Sn_Al at the Σ3 (112)[1-10] STGB in CsCl-type RuAl (on an Al site at a distance of 1.4 Å from the grain boundary plane, 1 solute atom per 0.87 nm² of boundary) was studied in r2SCAN meta-GGA (remark: not checked against measurements; the host has moments that may be an artifact), where its ΔE_seg from a substitutional site in bulk RuAl (negative = attractive) equals -0.07 eV.